We ran hybrid DFT (HSE06) on a C dangling bond (backed by three Si, a C adatom over a second-layer C) near the interface of nitrided SiO2 on the polar faces of 4H-SiC (0.4 Å into the amorphous SiO2 from interface 1, the Si face, (0001), of 4H-SiC against nitrided SiO2) (remark: one site in one model) and found that its total spin magnetic moment (q = +1) is 0.00 μB, its minimum bond length at the C atom (C–C bond), charge state +1 is 1.669 angstrom and its partial charge of the carbon atom from intrinsic atomic orbitals, charge state +1 is -0.65 e.
We ran hybrid DFT (HSE06) on O vacancy with added N near the amorphous SiO₂/amorphous InGaZnO₄ interface (model 2) (z = 5.7 Å into amorphous SiO₂, with z = 0 at interface 1) (remark: one site in one model) and found that its total spin magnetic moment (q = 0) is 1 μB, its minimum bond length at the N atom (N–Si bond), charge state 0 is 1.695 angstrom, its partial charge of the nitrogen atom from intrinsic atomic orbitals, charge state 0 is -0.81 e and its max. Hirshfeld spin per atom (N, q = 0) is 0.74 μB.
When an N vacancy near the interface of Si₃N₄ on polar GaN surfaces (interface 1 between GaN (Ga face, (0001)) and amorphous Si₃N₄, 5.1 Å into the Si₃N₄, 3 Si nearest neighbours) is calculated with hybrid DFT (HSE06) (remark: one site in one model), the total spin magnetic moment (q = +1) is 0.00 μB and the shortest Si···Si separation across the vacancy, charge state +1 is 2.26 angstrom.
We ran hybrid DFT (HSE06) on an O vacancy with added F near the interface of orthorhombic Hf0.5Zr0.5O2(100) on amorphous SiO2 (0.3 Å into the orthorhombic Hf0.5Zr0.5O2 from interface 1) (remark: one site in one model) and found that its total spin magnetic moment (q = 0) is 1 μB, its minimum bond length at the F atom (F–Si bond), charge state 0 is 1.663 angstrom, its partial charge of the fluorine atom from intrinsic atomic orbitals, charge state 0 is -0.48 e and its max. Hirshfeld spin per atom (Zr, q = 0) is 0.69 μB.
We ran hybrid DFT (HSE06) on missing O atom with N added, near the boundary of amorphous Al₂O₃ on amorphous InGaZnO₄ (z = 2.4 Å into amorphous InGaZnO₄, with z = 0 at interface 1) (remark: one site in one model; its depth differs with its charge) and found that its total spin magnetic moment (q = +3) is 2 μB, its minimum bond length at the N atom (N–O bond), charge state +3 is 1.238 angstrom, its partial charge of the nitrogen atom from intrinsic atomic orbitals, charge state +3 is -0.26 e and its max. Hirshfeld spin per atom (N, q = +3) is 1.10 μB.
We ran hybrid DFT (HSE06) on an N vacancy near the interface of SiO2 on Si3N4 (3.1 Å into the amorphous Si3N4 from interface 1, at a site bonded to 3 Si) (remark: one site in one model) and found that its total spin magnetic moment (q = -1) is 0.00 μB and its shortest Si···Si separation across the vacancy, charge state -1 is 2.73 angstrom.
We ran hybrid DFT (HSE06) on In adatom defect on a suspended 1T-SnS₂ monolayer (remark: a carrier spreads over the cell; such sites, shapes and spins missed their lab check) and found that its total spin moment, charge state 0 is 1 μB, its In–S bond length to the nearest neighbor (q = 0) is 2.97 angstrom, its vertical height of In above the outermost atomic layer of the monolayer, charge state 0 is 2.13 angstrom and its Bader charge on In (q = 0) is 0.72 e.
We ran hybrid DFT (HSE06) on monolayer puckered SnS (free-standing) containing C_S (remark: such sites, shapes and spins missed their lab check) and found that its total spin moment, charge state -2 is 0.0 μB, its C–Sn bond length to the nearest neighbor (q = -2) is 2.18 angstrom and its Bader charge on C (q = -2) is -1.64 e.
When interstitial H near the interface of GeO2 on Ge(001) (3.7 Å into the amorphous GeO2 from interface 1, bonded to 1 O at charge +1, bonded to 1 O at charge -1) is calculated with hybrid DFT (HSE06) (remark: one site in one model), the total spin magnetic moment (q = +1) is 0.00 μB, the minimum bond length at the H atom (H–O bond), charge state +1 is 0.989 angstrom and the partial charge of the hydrogen atom from intrinsic atomic orbitals, charge state +1 is 0.41 e.
When CH3 on S's site in free-standing monolayer 2H-MoS2 is calculated with hybrid DFT (HSE06) (remark: the same atoms are lower as another defect; such sites, shapes and spins missed their lab check), the total spin moment, charge state +1 is 0.0 μB and the total spin moment, charge state 0 is 1 μB.
When an O vacancy near the interface of amorphous Al2O3 on amorphous SiO2 (0.5 Å into the amorphous Al2O3 from interface 2, at a site bonded to 3 Al) is calculated with hybrid DFT (HSE06) (remark: one site in one model), the total spin magnetic moment (q = +2) is 0.00 μB and the shortest Al···Al separation across the vacancy, charge state +2 is 3.23 angstrom.
When Mo-substitutional Ir in freestanding ML 2H-MoSe₂ is calculated with hybrid DFT (HSE06) (remark: such sites, shapes and spins missed their lab check), the total spin moment, charge state +2 is 1 μB, the Ir–Se bond length to the nearest neighbor (q = +2) is 2.45 angstrom, the Bader charge on Ir (q = +2) is -0.04 e, the total spin moment, charge state +1 is 0.0 μB, the Ir–Se bond length to the nearest neighbor (q = +1) is 2.43 angstrom and the Bader charge on Ir (q = +1) is -0.03 e.